| formula | case | method | remark | result |
|---|---|---|---|---|
| Mo2 cluster on defective freestanding 1L-MoS₂, with 1 of every 16 top-face S atoms missing | most stable cluster geometry obtained, surface reaction not included | GGA-PBEsol | the same calculation in r2SCAN+rVV10 missed its lab check; each separated part has a vacancy of its own; rests on an intact structure that is metastable against reacting with the surface; the flat form isn't level | energy gain per atom on clustering of isolated adatoms (positive if clustering is favorable) 0.30 eV; detachment energy of one atom to an isolated adatom 0.60 eV |
| N2O adsorbed on a free monolayer of h-BN | coverage 0.74 per nm², intact | rev-vdW-DF2//r²SCAN+rVV10 | not checked against measurements | adsorption energy (negative if bound) -0.15 eV |
| 3C-SiC:Al (F-43m, [Al] = 1.5×10²¹ cm⁻³, 3.12% of C sites) | regularly spaced neutral dopants, constrained to the pristine r2SCAN cell, no SO coupling | HSE06 on r²SCAN geometries | not checked against measurements | computed bandgap of the undoped material 2.223 eV |
| c-In₂O₃ | S on the O site (S_O), lowest-energy configuration for each charge state | HSE | not checked against measurements | defect relaxation volume for q = 0 13.9 Å³; minimum dE_f/dε over defect orientations for biaxial tensile strain in the (001) plane, charge state 0 -176 meV/%; largest (most positive or least negative) strain derivative of the formation energy among defect orientations, (001) biaxial tension, q = 0 -114 meV/%; strain derivative of the defect formation energy for uniaxial stress along [110] (tensile strain positive), charge state 0, minimum over defect orientations -103 meV/%; highest slope of formation energy vs. tensile strain among defect orientations, uniaxial stress along [110], charge 0 -9 meV/% |
| atomic boron adsorbed as a layer on Mo(111) | surface cell area 1.2 nm² | rev-vdW-DF2 | - | surface work function at 0.8 adsorbates/nm² 4.36 eV; q_Bader per adsorbate (average, 0.8 nm⁻²) -0.78 e; surface work function at 2.5 adsorbates/nm² 4.47 eV; q_Bader per adsorbate (average, 2.5 nm⁻²) -0.56 e; surface work function at 8.3 adsorbates/nm² 4.94 eV; q_Bader per adsorbate (average, 8.3 nm⁻²) -0.53 e |
| 4H-SiC(0001), with one H on each top Si atom, after adsorbing 6.1 HF per nm² | reaction HF(g) → HF(surface, split or whole), 0.98 nm² surface cell | RPA@PBEsol//r²SCAN+rVV10 | r2SCAN+rVV10 missed its lab check on metals; a rebuilt layer, which a real surface needn't reach; on the hexagonally stacked one of this polytype's two terraces | mean reaction energy between zero coverage and this coverage -0.79 eV |
| the gas-phase dissociative ionization e⁻ + CuClBr → CuBr + Cl⁺ + 2 e⁻ | - | B2GP-PLYP-D3(BJ)//ωB97X-D3(BJ) | not checked against measurements; the double hybrid and the other functionals disagree | thermochemical reaction threshold ΔE(0 K) 14.67 eV |
| CCHCHCH(C)O adsorbed on Ir(211) | - | rev-vdW-DF2 | - | d_min(C–Ir), adsorbate C to surface Ir 1.98 Å; d_min(O–Ir), adsorbate O to surface Ir 1.97 Å; length of the longest C-C bond within the adsorbed species 1.55 Å; d_max(C-H) within the adsorbate 1.11 Å; intramolecular C–O bond length of the adsorbed species 1.43 Å |
| an O vacancy near the interface of SiO2 on 4H-SiC(11-20) | 0.0 Å into the amorphous SiO2 from interface 1, total charge 0, reaction: Si-Si + H2 → Si-H + H-Si | RPBE + transition-state theory with a kT/h prefactor | one path at one site in one model; may include a change elsewhere in the stack; not checked against measurements | common logarithm of the zero-point-corrected back-reaction rate in s⁻¹ at 125 °C -6.6; common logarithm of the zero-point-corrected back-reaction rate in s⁻¹ at 400 °C 1.6 |
| SiMe2(NMe2)2 adsorbed on bare Ta(110) | adsorbed without dissociation, 0.81/nm² | vdW-DF2 | at best metastable, as a reacted form is lower in r2SCAN+rVV10 | d_min(N_ads-Ta_surf) 2.62 Å |
| cubic Y₂O₃ | F–N defect pair (F_O–N_O), lowest-energy configuration for each charge state | r²SCAN | not checked against measurements | minimum principal component of the elastic dipole tensor for q = 0 (positive = expansive) 2.2 eV; median of the three elastic dipole tensor eigenvalues for the defect with charge 0 (positive when the crystal tends to expand) 3.1 eV; P_1 in the 0 charge state (elastic dipole principal values ordered P_1 ≥ P_2 ≥ P_3, positive for dilatation of the crystal) 5.3 eV |
| hydroxylated monoclinic HfO2(-111), with 2.3 terminal OH and 2.3 bridging OH per nm² | surface O atom (bonded to H and Hf, and to Hf of the adsorbate; 0.1 Å above the adsorbate-free surface's top heavy atom) beside the adsorbed product of the step O-H* + HfBr4 → O-HfBr3* + HBr, coverage 0.76 per nm² | r²SCAN on r²SCAN+rVV10 geometries | the product may have lower forms | Bader atomic charge q(O) in the electronic ground state -1.36 e; Bader charge on O in the core-hole state, including the charge of the hole -0.86 e |